{"compound": "Hf5GeN8", "space_group": "R-3m", "method": "PBEsol+SOC", "remark": "doubtful: it includes the strain energy of another functional's geometry", "energy of mixing ΔE_mix (reference states: Ge3N4 and Hf3N4, both in space group Fd-3m) [meV/atom]": 97.41}